With r²SCAN, we obtain for tetragonal Y2Ga2Ge2N (I4/mmm) (in the unit cell of Y2Sc2Ge2N) a density of states within about 0.2 eV of the Fermi level of 0.297 states/eV per atom.

Calculations on Nb3TaCo4 (P4/mmm) with GGA-PBEsol yield a density of states within about 0.2 eV of the Fermi level of 0.965 states/eV per atom and a largest spin moment on one atom of 1.418 μB.

Calculations on rhombohedral Lu2GeSe (R-3m) with GGA-PBEsol yield a density of states within about 0.2 eV of the Fermi level of 0.220 states/eV per atom, a mean Fermi velocity of 5.434 10⁵ m/s, a shear modulus (Hill average) of 47.07 GPa, a Young's modulus (Hill average) of 116.6 GPa, an elastic constant C11 of 128.3 GPa and an elastic constant C12 of 42.11 GPa.

Calculations on monoclinic SrHg2InBi (C2/m) (under biaxial strain of +2% in the (010) plane, other dimensions fixed) with BEEF-vdW (remark: doubtful) yield a density of states within about 0.2 eV of the Fermi level of 0.273 states/eV per atom.

With GGA-PBEsol, we obtain for rhombohedral Cr3Mo3Ge2 (R32) a density of states within about 0.2 eV of the Fermi level of 0.682 states/eV per atom.

Calculations on monoclinic RuCo2Pt5Ni2 (P2/m) with optB86b-vdW yield a density of states within about 0.2 eV of the Fermi level of 1.269 states/eV per atom, a spin polarisation near the Fermi level of -36.68 % and a largest spin moment on one atom of 1.790 μB.

Calculations on NiAg5In4 (C2/m) (-1.2% biaxial strain in the (001) plane) with GGA-PBEsol yield a density of states within about 0.2 eV of the Fermi level of 0.419 states/eV per atom, an energy relative to the unstrained cell of 2.010 meV/atom and a mean in-plane stress, positive in tension of -1.419 GPa.

Calculations on tetragonal RaCr2Bi2 (I4/mmm) (biaxially strained by -1% in the (110) plane) with HSE06 yield a density of states within about 0.2 eV of the Fermi level of 0.325 states/eV per atom and a largest spin moment on one atom of 3.945 μB.

With GGA-PBEsol, we obtain for orthorhombic Nb2C3 (Cmcm) (in the unit cell of Nb2B3) a density of states within about 0.2 eV of the Fermi level of 0.463 states/eV per atom.

With MS2, we obtain for WMoRu2 (P4/mmm) a density of states within about 0.2 eV of the Fermi level of 0.992 states/eV per atom and a mean Fermi velocity of 5.368 10⁵ m/s.

With GGA-PBEsol, we obtain for B1 gallium phosphide a density of states within about 0.2 eV of the Fermi level of 0.532 states/eV per atom and a mean Fermi velocity of 8.348 10⁵ m/s.

With HSE06, we obtain for tetragonal Y2TaNbSn2 (P-4m2) (+1.5% [110]/[001] shear strain) a density of states within about 0.2 eV of the Fermi level of 0.817 states/eV per atom, an energy relative to the unstrained cell of 0.880 meV/atom and a shear stress of 0.788 GPa.

With GGA-PBEsol, we obtain for monoclinic Ba2CdAuZn4 (Pm) (remark: doubtful: it relaxed to a cell whose proportions differ from the given one's by over 8%) a density of states within about 0.2 eV of the Fermi level of 0.627 states/eV per atom.

Calculations on tetragonal MgMnSi (P4/nmm) with AM05+SOC yield a density of states within about 0.2 eV of the Fermi level of 0.519 states/eV per atom, a largest spin moment on one atom of 1.800 μB and a largest orbital moment on one atom, in size of 0.025 μB.

Calculations on Pt2Cu3Al5 (P4/mmm) with HSE06 yield a density of states within about 0.2 eV of the Fermi level of 0.203 states/eV per atom.

Calculations on Zr2Sn (I4/mcm) with r²SCAN yield a density of states within about 0.2 eV of the Fermi level of 0.409 states/eV per atom.

Calculations on tetragonal Rb2Sc2As2S (I4/mmm) with GGA-PBEsol yield a density of states within about 0.2 eV of the Fermi level of 0.315 states/eV per atom.

Calculations on rhombohedral HfSTe (R-3m) (at p = 2 GPa) with SCAN+rVV10 yield a density of states within about 0.2 eV of the Fermi level of 0.193 states/eV per atom.

With GGA-PBEsol, we obtain for ScNiGa (P-62m) (-1.5% uniaxial strain along [1-100]) (remark: doubtful) a density of states within about 0.2 eV of the Fermi level of 0.709 states/eV per atom and an energy relative to the unstrained cell of 1.193 meV/atom.

With LDA, we obtain for NbAlCo (P63/mmc) (on the lattice of NbRuCo) a density of states within about 0.2 eV of the Fermi level of 0.526 states/eV per atom and a largest spin moment on one atom of 0.000 μB.

Calculations on Fe4Co2PdNi (P4mm) with vdW-DF yield a density of states within about 0.2 eV of the Fermi level of 0.923 states/eV per atom, a spin polarisation near the Fermi level of -68.65 % and a largest spin moment on one atom of 2.875 μB.

Calculations on La3Pb4 (Immm) with r2SCAN+rVV10+SOC yield a density of states within about 0.2 eV of the Fermi level of 0.653 states/eV per atom.

Calculations on orthorhombic Y2AuCu (Pmc21) (in the unit cell of La2AuCu) with r²SCAN yield a density of states within about 0.2 eV of the Fermi level of 0.851 states/eV per atom.

Calculations on tetragonal Pt5NiSnSi2 (I-4m2) with GGA-PBEsol yield a density of states within about 0.2 eV of the Fermi level of 0.306 states/eV per atom.